Calculated properties

Q: What does transition-state theory on r2SCAN+rVV10 give for the reaction [CHO2]* + HfCl4 → Cl* + [CHO2]HfCl3 at a full inhibitor layer of HCOOH (bound by HCOOH + OH* → CHO2* + H2O; 4.1 per nm²), less one molecule per cell, on a-SiO2 with an OH site density of 4.1 sites/nm² (surface cell area 1.45 nm², p = 10 Pa) (remark: not checked against measurements; an unconfirmed saddle; one patch of a glass that a learned potential made; the slab has a lower form; with estimated vibrations)?
A: The log₁₀ of the net reaction rate per surface site (s⁻¹) at 150 °C, side reactions ignored is 2.3, the log₁₀ of the net reaction rate per surface site (s⁻¹) at 250 °C, side reactions ignored is 2.6 and the log₁₀ of the net reaction rate per surface site (s⁻¹) at 350 °C, side reactions ignored is 2.1.

Q: What does transition-state theory on rev-vdW-DF2//r2SCAN+rVV10 give for the reaction [C2H3O2]* + Mo(PhEt)2 → [C2H3O2]Mo(PhEt)* + PhEt (Mo(PhEt)2 = bis(ethylbenzene)molybdenum) at a full inhibitor layer of acetic acid (bound by AcOH + NH2* → C2H3O2* + NH3; 4.3 per nm²) on amorphous Si3N4 with 4.3×10¹⁴ cm⁻² NH2 and 4.3×10¹⁴ cm⁻² NH (surface cell area 1.16 nm², p = 10 Pa) (remark: not checked against measurements; crowded by its periodic images; from a constrained structure, not a true saddle; its edge-sharing tetrahedra may be unusually reactive; one patch of a glass that a learned potential made; the slab has a lower form; the top may be a constrained point on the way into the layer; with estimated vibrations)?
A: The log₁₀ of the net reaction rate per surface site (s⁻¹) at 150 °C, side reactions ignored is -22.7, the log₁₀ of the net reaction rate per surface site (s⁻¹) at 250 °C, side reactions ignored is -18.9 and the log₁₀ of the net reaction rate per surface site (s⁻¹) at 350 °C, side reactions ignored is -16.4.